ordered ZnAl$_{0.25}$Ga$_{0.75}$PO in P1, no. 1 by r²SCAN0 (remark: doubtful: it includes the strain energy of another functional's geometry) → ΔH$_{mix}$ relative to ZnGaPO (Pca21) and ZnAlPO (Pca21) 0.291 meV per atom